clean Si(111)-2×2 with adatoms, band of the symmetric Si-H stretch of SiH2 bonded to Cl and Si (one mode per cell) at the reacting site after the step SiH2Cl2(g) → SiH2Cl* + Cl* (at an adatom and the nearest rest atom (bare Si and bare Si)), 1.5 nm² cell; PBEsol (remark: not checked against measurements; the product may have lower forms; rough, from few k-points); IIR per cell (in-plane, x + y) 49 km/mol
β-Si₃N₄(0001) with 6.0 NH₂/nm² and 6.0 NH/nm², band of the antisymmetric N-H stretch of weakly hydrogen-bonded NH2 bonded to Si (7 modes per cell) at the reacting site before the step N-H* + MoCl5 → N-MoCl4* + HCl, 1.5 nm² cell; r2SCAN+rVV10 (remark: not checked against measurements); infrared intensity per cell for polarization perpendicular to the surface 26 km/mol
surface-hydroxylated α-Al₂O₃(0001) with bridge-bonded OH at an areal density of 15.3 nm⁻², band of the bend of OH bonded to two Al (the 3rd highest in wavenumber of 3 such; one mode per cell) at the reacting site after the step O-H* + MoF6 → O-MoF5* + HF, 1.4 nm² cell; PBEsol (remark: not checked against measurements; the product may have lower forms); infrared intensity per cell for polarization perpendicular to the surface 9.4 km/mol
α-quartz SiO2(10-10) with 7.6 vicinal silanols per nm², band of the Si-O stretch of OH bonded to Si (mixed with the motion of the slab's own bonds; the lower in wavenumber of 2 such; 5 modes per cell), 1.3 nm² cell; r2SCAN+rVV10 (remark: not checked against measurements); infrared intensity per cell for polarization perpendicular to the surface 26 km/mol
hydroxylated monoclinic HfO2(-111), with 2.3 terminal OH and 2.3 bridging OH per nm², band of the bend of OH bonded to two Hf (the 2nd highest in wavenumber of 4 such; one mode per cell) at the reacting site before the step (O)2HfCl2* + H2O → (O)2HfCl(OH)* + HCl (earlier: HfCl4 binds at O-H and loses Cl as HCl, then the grafted group loses Cl as HCl to another O-H), 1.3 nm² cell; PBEsol (remark: not checked against measurements); infrared intensity per cell for polarization perpendicular to the surface 4.2 km/mol
Ge(100)-(2×1), with one H on each dimer atom, band of the Hf-N stretch of N bonded to two C and Hf (mixed with the rock of CH3 bonded to C; the higher in wavenumber of 2 such; one mode per cell) at the reacting site after the step Ge-H* + Hf(NEtMe)4 → Ge-Hf(NEtMe)3* + HNEtMe, 1.3 nm² cell; PBEsol (remark: not checked against measurements; the product may have lower forms); infrared intensity per cell for polarization perpendicular to the surface 9.2 km/mol
GaN(0001) with 0.75 ML OH and 0.25 ML H₂O on the top-layer Ga atoms, band of the bend of OH bonded to Ga (the lower in wavenumber of 2 such; 2 modes per cell), 1.0 nm² cell; PBEsol (remark: not checked against measurements; the slab has an unscreened polarization field); infrared intensity per cell for polarization perpendicular to the surface 24 km/mol